Computed values

LDA gives ordered Sr0.75Ca0.25Se (Pm-3m, No. 221) (under +1.12% shear between [110] and [001]) an E_strain of 0.259 meV atom⁻¹ and a shear stress component of 0.266 GPa.
SevenNet-l3i5 (machine-learned potential) predicts that Pb2HgS2Cl2 (C2/m, No. 12) ((001) plane strained biaxially by +2%) has an E_strain of 3.002 meV atom⁻¹ and an average in-plane stress (tensile positive) of 0.710 GPa.
PET-OMat-S (machine-learned potential) predicts that Ag2CoSiTe4 (I-42m, No. 121) ((001) plane strained biaxially by +0.8%) has an E_strain of 0.484 meV atom⁻¹ and an average in-plane stress (tensile positive) of 0.331 GPa.
SevenNet-0 (machine-learned potential) gives intermetallic Pt2Ni3TiAl6 (Amm2, No. 38) (+2.25% [100] uniaxial strain, lateral dimensions fixed) (remark: doubtful: it relaxed to a cell whose proportions differ from the given one's by over 8%) an E_strain of 3.984 meV atom⁻¹ and a uniaxial stress σ (positive in tension) of 3.913 GPa.
MACE-MPA-0 (machine-learned potential) predicts that the thallium bismuth oxide Tl2BiO5 (C2/c, No. 15) (uniaxial [100] strain of -2.25%) has an E_strain of 1.310 meV atom⁻¹ and a uniaxial stress σ (positive in tension) of -1.141 GPa.
MACE-MPA-0 (machine-learned potential) predicts that CuGa2PS2 (I-4m2, No. 119) (uniaxial [001] strain of +3%) has an E_strain of 2.657 meV atom⁻¹ and a uniaxial stress σ (positive in tension) of 1.467 GPa.
EAM (force field) gives PtAgCuAl (Pmmm) (+1.6% biaxial strain in the (001) plane, other dimensions held) (remark: doubtful: it relaxed to a cell whose proportions differ from the given one's by over 8%) an E_strain of 6.287 meV atom⁻¹ and an average in-plane stress (tensile positive) of 4.033 GPa.
SevenNet-0 (machine-learned potential) predicts that intermetallic Zn5Ir6Al (Immm, No. 71) (uniaxial [100] strain of -2%) has an E_strain of 2.328 meV atom⁻¹ and a uniaxial stress σ (positive in tension) of -3.124 GPa.
PBEsol gives Sc2Pd2Pb (P4/mbm) (-1.5% biaxial strain in the (110) plane) an E_strain of 4.202 meV atom⁻¹ and an average in-plane stress (tensile positive) of -2.496 GPa.
MACE-MPA-0 (machine-learned potential) gives intermetallic Co3Al2 (R-3m, No. 166) (uniaxial [0001] strain of +0.8%) an E_strain of 0.646 meV atom⁻¹ and a uniaxial stress σ (positive in tension) of 2.013 GPa.
PET-MAD-S 1.6 (machine-learned potential) predicts that intermetallic Nb10Pb7 (P-31m, No. 162) (biaxially strained by -2.4% in the (0001) plane, cell otherwise fixed) has an E_strain of 22.88 meV atom⁻¹ and an average in-plane stress (tensile positive) of -7.604 GPa.
r²SCAN predicts that CaNaAuGeS4 (C2, No. 5) (biaxially strained by -4.5% in the (010) plane, cell otherwise fixed) (remark: doubtful: two programs disagree under PBEsol) has an E_strain of 34.05 meV atom⁻¹.
SevenNet-l3i5+D3(BJ) (machine-learned potential) predicts that ordered Ge0.5Si0.5O2 (Fdd2, No. 43) (uniaxial [001] strain of -1.5%) has an E_strain of 0.649 meV atom⁻¹ and a uniaxial stress σ (positive in tension) of -0.893 GPa.
PET-OMat-S (machine-learned potential) predicts that PtNiGe2 (Pm) (+2.4% biaxial strain in the (100) plane, other dimensions held) has an E_strain of 15.96 meV atom⁻¹ and an average in-plane stress (tensile positive) of 6.521 GPa.
PET-OMAD-S (machine-learned potential) gives Pb7SnS6Se2 (C2/m, No. 12) ((100) plane strained biaxially by -1.5%) an E_strain of 2.085 meV atom⁻¹ and an average in-plane stress (tensile positive) of -0.846 GPa.
PBEsol predicts that Ga3Al2As5 (I-4m2) (+3% uniaxial strain along [100]) has an E_strain of 6.476 meV atom⁻¹, a uniaxial stress σ (positive in tension) of 3.050 GPa and a m_h* (harmonic average over directions) of 0.139 m₀.
PET-OMat-S (machine-learned potential) predicts that intermetallic Co3PtNi2 (P2/m, No. 10) (uniaxial [010] strain of +2.25%) has an E_strain of 5.059 meV atom⁻¹ and a uniaxial stress σ (positive in tension) of 5.815 GPa.
PET-MAD-S 1.6 (machine-learned potential) gives hexagonal ZrO ((0001) plane strained biaxially by +0.5%) an E_strain of 0.717 meV atom⁻¹ and an average in-plane stress (tensile positive) of 1.774 GPa.
PET-OMAD-S (machine-learned potential) gives the lutetium aluminum oxide Lu3AlO6 (Cmc2_1, No. 36) (biaxially strained by +3.6% in the (100) plane, cell otherwise fixed) an E_strain of 22.96 meV atom⁻¹ and an average in-plane stress (tensile positive) of 7.211 GPa.
SevenNet-0 (machine-learned potential) predicts that intermetallic Ti4FeAu3 (P4/mmm, No. 123) ((110) plane strained biaxially by -0.75%) has an E_strain of 0.731 meV atom⁻¹ and an average in-plane stress (tensile positive) of -0.973 GPa.
PET-MAD-S 1.6 (machine-learned potential) predicts that dhcp Al (P63/mmc) (+1.5% biaxial strain in the (0001) plane) has an E_strain of 3.342 meV atom⁻¹ and an average in-plane stress (tensile positive) of 2.224 GPa.
PET-OMAD-S (machine-learned potential) predicts that intermetallic RbPbBi (P6_3mc, No. 186) ((11-20) plane strained biaxially by +3%) has an E_strain of 5.615 meV atom⁻¹ and an average in-plane stress (tensile positive) of 0.765 GPa.
r²SCAN predicts that ordered Cs0.5Na0.5Br (P4/nmm, No. 129) (biaxially strained by +1.5% in the (001) plane, cell otherwise fixed) has an E_strain of 1.961 meV atom⁻¹ and an average in-plane stress (tensile positive) of 0.534 GPa.
rev-vdW-DF2 predicts that δ-GaSe (P6_3mc, No. 186) (uniaxial [1-100] strain of +2.4%) has an E_strain of 3.420 meV atom⁻¹ and a uniaxial stress σ (positive in tension) of 1.911 GPa.
LDA predicts that LiH3O2 (C2/m) (-1.5% biaxial strain in the (001) plane) has an E_strain of 0.638 meV atom⁻¹ and an average in-plane stress (tensile positive) of -0.973 GPa.
MACE-MPA-0 (machine-learned potential) gives Lu2Cu2SrPbS6 (Amm2) (+0.75% uniaxial strain along [100]) an E_strain of 0.329 meV atom⁻¹ and a uniaxial stress σ (positive in tension) of 0.661 GPa.
SevenNet-0 (machine-learned potential) gives BaCu2O2 (I41/amd) (-1% uniaxial strain along [100]) an E_strain of 0.397 meV atom⁻¹ and a uniaxial stress σ (positive in tension) of -0.758 GPa.
LDA predicts that cubic TiS2 (Fd-3m, No. 227) ((110) plane strained biaxially by -1%) has an E_strain of 1.492 meV atom⁻¹ and an average in-plane stress (tensile positive) of -1.333 GPa.
MACE-MPA-0 (machine-learned potential) gives intermetallic Hf6CrSn2 (P-62m, No. 189) ((10-10) plane strained biaxially by +3.6%) an E_strain of 24.61 meV atom⁻¹ and an average in-plane stress (tensile positive) of 5.009 GPa.
r²SCAN predicts that Ge2Bi2Te5 (Cm, No. 8) ((100) plane strained biaxially by -0.8%) has an E_strain of 1.263 meV atom⁻¹ and an average in-plane stress (tensile positive) of -0.710 GPa.
PET-OMat-S (machine-learned potential) predicts that In2Al5As4Sb3 (R3m) (+0.75% uniaxial strain along [0001]) has an E_strain of 0.422 meV atom⁻¹ and a uniaxial stress σ (positive in tension) of 0.663 GPa.
r²SCAN predicts that ZrNbW4Cr2N4 (I4mm, No. 107) (+2.4% [001] uniaxial strain, lateral dimensions fixed) (remark: doubtful) has an E_strain of 9.786 meV atom⁻¹.